{"compound": "amorphous Al2O3 with 7.2 OH per nm²", "system": "C atom (in C3H7Cl2Si; bonded to 2 H and 2 C) of reacted Si(nPr)Cl3 (split into C3H7Cl2Si (on O) and Cl (with no bond to the surface)), coverage 0.90 per nm²", "method": "r²SCAN+rVV10", "remark": "one small patch, and a learned potential made the glass; the surface is metastable, as it has a lower form; other products may be lower", "d_min(C–H) [Å]": 1.09, "max. C-H bond distance [Å]": 1.10, "minimum bond distance r_min(C–C) [Å]": 1.52, "C-C bond length (max) [Å]": 1.54, "vertical distance above the highest heavy atom of the adsorbate-free surface [Å]": 2.4}
{"compound": "clean monoclinic HfO2(-111) slab", "system": "C atom (bonded to 2 H, C and Al; C-C 1.54 Å, C-Al 2.00 Å) of intact adsorbed AlEt3, θ = 0.76 nm⁻²", "method": "r²SCAN+rVV10", "d_min(C–H) [Å]": 1.10, "max. C-H bond distance [Å]": 1.11, "vertical distance above the highest heavy atom of the adsorbate-free surface [Å]": 1.9}